First-principles data

Within r2SCAN+rVV10 with HSE06 band edges, an Ag self-interstitial in Ag1 As1 Ba1 in P6$_{3}$/mmc, #194 (remark: further charges may be stable) is found to have a zero-phonon line for electron capture in charge state 0 of 0.35 eV, a Franck–Condon shift for electron capture at charge 0 of 0.22 eV, a mean phonon energy of the q → q − 1 electron-capture transition with q = 0 of 11 meV, a lower bound on the HR factor for electron capture at charge 0 of 21.1 and a classical activation energy for non-radiative electron capture by a centre of charge 0 of 0.02 eV.
Within r2SCAN+rVV10 with HSE06 band edges, an Ir substitutional on In in As1 In1 (in the growth that favours it most) is found to have a defect formation energy of the +2 charge state for E$_{F}$ at the valence band edge of 2.11 eV, a defect formation energy of the +1 charge state for E$_{F}$ at the valence band edge of 2.20 eV, a defect formation energy of the 0 charge state for E$_{F}$ at the valence band edge of 2.60 eV and a defect formation energy of the -1 charge state for E$_{F}$ at the valence band edge of 3.50 eV.
Within r2SCAN with HSE06 band edges, Na in an interstitial position in tetragonal ZrO$_{2}$ (in the growth that favours it most) (remark: further charges may be stable) is found to have a formation energy ΔE$_{f}$ with the Fermi level at the center of the bandgap of 1.27 eV.
A (0 0 1) slab of Ag1 Cu1 F6 In1 in C2/c, #15 (top layer a half-occupied layer of Ag, then F, from the bulk band edges) was studied in HSE, where its CBM depth below vacuum equals 3.90 eV.
A (0 1 0) slab of double perovskite Sr$_{2}$InTaO$_{6}$ (top layer O, then O and SrO, from the bulk band edges) was studied in HSE, where its CBM depth below vacuum equals 1.72 eV.
A (10-11) slab of Na1 Nd1 Se2 in R-3m, #166 (top layer a half-occupied layer of Na, then Se, from the bulk band edges) was studied in r2SCAN+rVV10 (remark: 4f levels left out), where its ionization potential (IP) equals 5.25 eV.
Within HSE, a (1 1 2) slab of Cl2 O1 Pd2 in I4$_{1}$/amd, #141 (top layer Cl, then a half-occupied layer of Pd and PdO, from the bulk band edges) is found to have a CBM depth below vacuum of 4.00 eV.
Within r2SCAN+rVV10, a (1 0 0) slab of CH$_{3}$NH$_{3}$AsO$_{2}$·H$_{2}$O in P2$_{1}$, #4 (top layer a half-occupied layer of H, then a half-occupied layer of H, C (out of CN), N (out of CN), a half-occupied layer of H, a half-occupied layer of H and O, from the bulk band edges) is found to have an ionization potential (IP) of 4.13 eV.
Within r2SCAN+rVV10, F6 Mg1 Pt1 in C2/m, #12 is found to have a calculated 1L band gap of 3.00 eV and a calculated SOC-included band gap E$_{g}$ of the monolayer of 2.94 eV.
Within r²SCAN, the (114) surface of Hf3ZrO8 in I-42m (ending in half a plane of O over half a plane of O and 2 Hf, from the bulk band edges) is found to have a CBM depth below vacuum of 3.29 eV.
Within r2SCAN+rVV10 with HSE06 band edges, the Se vacancy in ordered Ba$_{0.5}$Sr$_{0.5}$SnSe$_{2}$ in P2/m, #10 (site 2n at 0.26 0.5 0.26, in the growth that favours it most) (remark: further charges may be stable; By its imaginary polar vibration the perfect crystal would distort at 0 K, and these numbers are for the undistorted form) is found to have a defect formation energy of the +2 charge state for E$_{F}$ at the valence band edge of 0.26 eV, a defect formation energy of the +1 charge state for E$_{F}$ at the valence band edge of 1.34 eV and a defect formation energy of the 0 charge state for E$_{F}$ at the valence band edge of 2.25 eV.
A Li substitutional on Sr in cubic perovskite SrSiO$_{3}$ was studied in r2SCAN with HSE06 band edges (remark: further charges may be stable), where its E(0/−) - E$_{VBM}$ equals 0.63 eV and its E$_{CBM}$ - E(0/−) equals 4.09 eV.
Within HSE, a (3 1 0) slab of Cd2 S1 Se2 Zn1 in Cmc2$_{1}$, #36 (top layer CdSe, then CdZnSeS, from the bulk band edges) is found to have a CBM depth below vacuum of 4.39 eV.
Within HSE, Al in an interstitial position in 2H-WS$_{2}$ in P6$_{3}$/mmc, #194 (remark: further charges may be stable) is found to have a zero-phonon line for electron capture in charge state +2 of 1.19 eV, a Franck–Condon shift for electron capture at charge +2 of 0.03 eV, a free-to-bound emission peak (radiative electron capture, initial q = +2) of 1.16 eV and a full width at half maximum of the emission band at 300 K for electron capture at charge +2 of 0.09 eV.
Within r²SCAN, the vacancy–vacancy complex ($\mathrm{V_{O}}$–$\mathrm{V_{Be}}$) in wurtzite BeO in P6$_{3}$mc, #186 is found to have an E(2+/+) - E$_{VBM}$ of 0.04 eV, an E(+/0) - E$_{VBM}$ of 0.75 eV, an E(0/−) - E$_{VBM}$ of 4.60 eV and an E(−/2−) - E$_{VBM}$ of 5.13 eV.
A (0001) slab of Ag1 Al1 F6 Mg1 in P-31c, #163 (top layer a half-occupied layer of Ag, then 3 F) was studied in r²SCAN, where its vertical relaxation of surface silver (negative towards the centre of the slab) equals -0.37 Å.